Nb3Ru4In (R-3m) | HSE06 | near-Fermi-level density of states (DOS, window half-width ≈ 0.2 eV) 0.664 states/eV per atom
Nb8Fe (Fmmm), at 2 GPa | r²SCAN+rVV10 | near-Fermi-level density of states (DOS, window half-width ≈ 0.2 eV) 0.953 states/eV per atom
MnP-type ZrTe, external pressure of 3 GPa | HSE12s | near-Fermi-level density of states (DOS, window half-width ≈ 0.2 eV) 0.314 states/eV per atom
Al5SeS4 (Immm), on the lattice of Sc5SeS4 | PBEsol | near-Fermi-level density of states (DOS, window half-width ≈ 0.2 eV) 0.434 states/eV per atom
Ta3Pd (Cmmm) | LDA | near-Fermi-level density of states (DOS, window half-width ≈ 0.2 eV) 0.949 states/eV per atom | average Fermi velocity 4.060 10⁵ m/s
Mo (Im-3m) | HSE06 | near-Fermi-level density of states (DOS, window half-width ≈ 0.2 eV) 0.434 states/eV per atom | average Fermi velocity 9.734 10⁵ m/s
Pt3TeSe3S2 (Cm), -3% biaxial strain parallel to (010) | OFR2 | near-Fermi-level density of states (DOS, window half-width ≈ 0.2 eV) 0.197 states/eV per atom
Sr2Ni6Sn (C2/m), +0.5% uniaxial strain parallel to [100] | PBEsol | near-Fermi-level density of states (DOS, window half-width ≈ 0.2 eV) 0.876 states/eV per atom | strain-induced change in total energy 0.115 meV/atom | uniaxial stress (tension positive) 0.345 GPa
V5AgC2 (Immm) | r²SCAN+SOC | near-Fermi-level density of states (DOS, window half-width ≈ 0.2 eV) 0.571 states/eV per atom
Mn3Ir (I4/mmm), +2.4% biaxial strain parallel to (001) | SOGGA11 | near-Fermi-level density of states (DOS, window half-width ≈ 0.2 eV) 1.552 states/eV per atom | spin polarization P close to the Fermi level 4.31 % | maximum local spin moment 0.351 μ_B [expt.: unstrained Mn3Ir (phase not stated): ordered moment 2.6 μB (for Mn)]
PtCoO2 (R-3m), ε = +3% along [0001], all other strain components zero | rSCAN | near-Fermi-level density of states (DOS, window half-width ≈ 0.2 eV) 0.220 states/eV per atom | average Fermi velocity 4.962 10⁵ m/s
Y3Ni2MnAl3 (P-62m), -2.25% biaxial strain parallel to (0001) | MS-B86bl | near-Fermi-level density of states (DOS, window half-width ≈ 0.2 eV) 0.626 states/eV per atom | spin polarization P close to the Fermi level 13.75 % | maximum local spin moment 3.078 μ_B
Ti3Ga (I4/mmm), biaxially strained by +3% in the (001) plane, cell otherwise fixed | WC | near-Fermi-level density of states (DOS, window half-width ≈ 0.2 eV) 1.030 states/eV per atom | average Fermi velocity 2.274 10⁵ m/s
MgTiAg4 (Cmmm), -1.5% uniaxial strain parallel to [100] | PBEsol | near-Fermi-level density of states (DOS, window half-width ≈ 0.2 eV) 0.468 states/eV per atom | strain-induced change in total energy 1.936 meV/atom | uniaxial stress (tension positive) -2.624 GPa
Gd2NiAl4Si2 (I4/mmm) | MS-B86bl | near-Fermi-level density of states (DOS, window half-width ≈ 0.2 eV) 0.356 states/eV per atom | spin polarization P close to the Fermi level -13.19 % | maximum local spin moment 6.908 μ_B
L12 NbCo3 (Pm-3m), -0.8% uniaxial strain parallel to [001] | PBEsol | near-Fermi-level density of states (DOS, window half-width ≈ 0.2 eV) 0.935 states/eV per atom | average Fermi velocity 2.704 10⁵ m/s | strain-induced change in total energy 0.660 meV/atom | uniaxial stress (tension positive) -2.268 GPa
BiI (F-43m) | r2SCAN | near-Fermi-level density of states (DOS, window half-width ≈ 0.2 eV) 1.246 states/eV per atom | average Fermi velocity 3.661 10⁵ m/s
TiMoCN (R3m), fixed TiZrCN cell | r2SCAN | near-Fermi-level density of states (DOS, window half-width ≈ 0.2 eV) 0.433 states/eV per atom | average Fermi velocity 4.534 10⁵ m/s
D019 Fe3Ga | r2SCAN | near-Fermi-level density of states (DOS, window half-width ≈ 0.2 eV) 0.499 states/eV per atom | spin polarization P close to the Fermi level -31.80 % | maximum local spin moment 2.508 μ_B [expt.: Fe3Ga (Fm-3m): ordered moment 2.18 μB (for Fe, 298 K, site D)]
RuCuAl4 (C2/m) | PBEsol | near-Fermi-level density of states (DOS, window half-width ≈ 0.2 eV) 0.223 states/eV per atom
WRu3 (Imm2) | GAM | near-Fermi-level density of states (DOS, window half-width ≈ 0.2 eV) 0.848 states/eV per atom | average Fermi velocity 4.400 10⁵ m/s
Y2TaNbSn2 (P-4m2) | HISS | near-Fermi-level density of states (DOS, window half-width ≈ 0.2 eV) 0.803 states/eV per atom
Mg5Cd (Amm2) | HSEsol (remark: doubtful) | near-Fermi-level density of states (DOS, window half-width ≈ 0.2 eV) 0.283 states/eV per atom
MnAg2 (C2/m) | BLYP | near-Fermi-level density of states (DOS, window half-width ≈ 0.2 eV) 0.599 states/eV per atom | maximum local spin moment 3.879 μ_B
GeBi2Se4 (R-3m), biaxially strained by +1.6% in the (0001) plane, cell otherwise fixed | LDA | near-Fermi-level density of states (DOS, window half-width ≈ 0.2 eV) 0.459 states/eV per atom
Mn3FeHg2Al2 (Fmmm), fixed Mn3FeZn2Al2 cell | optPBE-vdW | near-Fermi-level density of states (DOS, window half-width ≈ 0.2 eV) 0.591 states/eV per atom | spin polarization P close to the Fermi level -43.12 % | maximum local spin moment 2.552 μ_B
ZrNi7 (P-6m2), fixed NbNi7 cell | PBEsol | near-Fermi-level density of states (DOS, window half-width ≈ 0.2 eV) 1.519 states/eV per atom | spin polarization P close to the Fermi level -39.39 % | G_VRH 76.70 GPa | isotropic Young's modulus in the Voigt–Reuss–Hill (VRH) scheme 207.6 GPa | elastic stiffness constant C11 339.0 GPa | elastic stiffness constant C12 194.8 GPa
CsNa2Bi (R3m) | vdW-DF3-opt1 | near-Fermi-level density of states (DOS, window half-width ≈ 0.2 eV) 0.229 states/eV per atom | average Fermi velocity 1.549 10⁵ m/s
TiNb2Mn3 (P4/mmm), +1.2% uniaxial strain parallel to [001] | PBEsol (remark: doubtful: the average over energy may be far from the value at the Fermi level itself, and can even change the other way) | near-Fermi-level density of states (DOS, window half-width ≈ 0.2 eV) 0.768 states/eV per atom
HfGe2 (Cmcm), +1.5% uniaxial strain along [100] | r2SCAN | near-Fermi-level density of states (DOS, window half-width ≈ 0.2 eV) 0.274 states/eV per atom | strain-induced change in total energy 1.902 meV/atom | uniaxial stress (tension positive) 2.411 GPa
Pb2CGe (R3m), +0.75% uniaxial strain parallel to [0001] | PBEsol | near-Fermi-level density of states (DOS, window half-width ≈ 0.2 eV) 0.262 states/eV per atom | average Fermi velocity 5.767 10⁵ m/s | strain-induced change in total energy 0.441 meV/atom | uniaxial stress (tension positive) 0.622 GPa
Rh5Ni (P4/mmm) | r2SCAN | near-Fermi-level density of states (DOS, window half-width ≈ 0.2 eV) 1.392 states/eV per atom